{"formula": "Ru(0001) with 1 ML of H in fcc hollow sites", "case": "reaction Hf(NEtMe)4 → Hf(NEtMe)3* + NEtMe* (Hf(NEtMe)4 = tetrakis(ethylmethylamido)hafnium), A = 1.01 nm² per cell", "xc": "r2SCAN+rVV10", "remark": "crowded by its periodic images", "dTS(Hf–N) of the bond cleaved in the reaction [angstrom]": 3.19, "lower bound on ν_imag of the transition state [cm⁻¹]": 17}
{"formula": "bare cubic TaN(100), distorted", "case": "reaction C4H10O3P* + H2O → BuPO3H2 + OH* at a full inhibitor layer of butylphosphonic acid (bound by BuPO3H2 → PC4H10O3* + ½ H2; 5.2 per nm²), 1.54 nm² cell", "xc": "r2SCAN+rVV10", "remark": "this method missed its lab check on layers' densities and losses; other bonds change too; the ideal slab's distortion is peculiar to this cell; the reference surface relaxed to a lower form", "energy of the adsorbed products relative to the separated reactants [eV]": -0.06}
{"formula": "OH-terminated amorphous SiO2 (4.1 OH nm⁻²)", "case": "reaction O-[C3H9Si]* + Mn(iPr-amd)2 → O-Mn(iPr-amd)* + [C3H9Si]iPr-amd (Mn(iPr-amd)2 = bis(N,N'-diisopropylacetamidinato)manganese) at a full inhibitor layer of (dimethylamino)trimethylsilane (bound by SiMe3(NMe2) + H* → SiC3H9* + C2H7N; 2.8 per nm²), less one molecule per cell,, A = 1.45 nm² per cell", "xc": "rev-vdW-DF2//r2SCAN+rVV10", "remark": "not checked against measurements; a higher saddle may lie on the way; an unconfirmed saddle; one patch of a glass that a learned potential made; the slab has a lower form", "transition-state level, with the zero of energy at the separated reactants [eV]": 2.25}
{"formula": "amorphous Si3N4 with 4.3 NH2 and 4.3 NH per nm²", "case": "reaction [C4H10O3Si]H* + Ru(EtCp)2 → [C4H10O3Si]Ru(EtCp)* + EtCpH (Ru(EtCp)2 = bis(ethylcyclopentadienyl)ruthenium) at a full inhibitor layer of butyltrihydroxysilane (bound by Si(nBu)(OH)3 + NH2* → SiC4H11O3* + NH3; 3.4 per nm²), 1.16 nm² cell, gas at 10 Pa", "xc": "transition-state theory on r2SCAN+rVV10", "remark": "not checked against measurements; its edge-sharing tetrahedra may be unusually reactive; one patch of a glass that a learned potential made; the slab has a lower form; with estimated vibrations", "base-10 logarithm of the Arrhenius A factor for release of the gaseous product from the surface, in s⁻¹, at 250 °C": 18.6}
{"formula": "GaN(0001), with OH on three in four of the top Ga atoms and H2O on the rest", "case": "MoF6 adsorbed, 1.05 nm² cell", "xc": "r2SCAN+rVV10", "remark": "includes a surface proton's move; the polar slab has an unscreened field; the slab has a lower form", "shift in the slab cell's dipole moment caused by adsorption (positive end towards vacuum counted as positive) [e Å]": -0.84, "zero-point energy correction to the adsorption energy [eV]": 0.04, "harmonic adsorption entropy at 250 °C and 1 bar [J/(mol K)]": -211}
{"formula": "bare Cu(111)", "case": "tetrakis(dimethylamido)hafnium adsorbed on a full inhibitor layer of 1,3-diisopropylimidazol-2-ylidene (bound by IiPr → IiPr*; 1.3 per nm²), 1.48 nm² cell", "xc": "transition-state theory on r2SCAN+rVV10", "remark": "not checked against measurements; with estimated vibrations", "activation energy for molecular desorption from the Arrhenius equation at 250 °C [eV]": 0.80, "log10 of the desorption prefactor of the molecularly adsorbed species in s⁻¹ at 250 °C": 19.1, "150 °C rate constant for desorption as the intact molecule, as log10(k/s⁻¹)": 9.5, "250 °C rate constant for desorption as the intact molecule, as log10(k/s⁻¹)": 11.4, "350 °C rate constant for desorption as the intact molecule, as log10(k/s⁻¹)": 12.6}
{"formula": "OH-terminated amorphous HfO2 (6.7 OH nm⁻²)", "case": "reaction O-H* + HfCp(OMe)3 → O-Hf(OMe)3* + CpH (HfCp(OMe)3 = (cyclopentadienyl)trimethoxohafnium) at a full inhibitor layer of butanethiol (bound by BuSH + OH* → C4H9S* + H2O; 3.3 per nm²), less one molecule per cell,, A = 1.19 nm² per cell", "xc": "r2SCAN+rVV10", "remark": "one patch of a glass that a learned potential made", "partial charge of the reacting O atom at the transition state from Bader analysis [e]": -1.30, "partial charge of the reacting H atom at the transition state from Bader analysis [e]": 0.43, "partial charge of the reacting Hf atom at the transition state from Bader analysis [e]": 2.62, "partial charge of the reacting C atom at the transition state from Bader analysis [e]": -0.19}
{"formula": "pristine Co(0001)", "case": "HfCl4 adsorbed on a full inhibitor layer of butylphosphonic acid (bound by BuPO3H2 → PC4H10O3* + ½ H2; 5.4 per nm²), A = 1.47 nm² per cell", "xc": "rev-vdW-DF2//r2SCAN+rVV10", "remark": "not checked against measurements", "molecular adsorption energy (negative if bound) [eV]": -0.29}